Calculated properties

With MACE-MPA-0 (machine-learned potential), we obtain for Cl6 Cs1 V1 in F-43m a min. optical phonon freq. at Γ (imag. as negative) of 27.64 cm⁻¹.
With HISS, we obtain for ordered MgTe0.25Se0.75 in Pm-3m a mean atomic volume of 21.9 Å³/atom.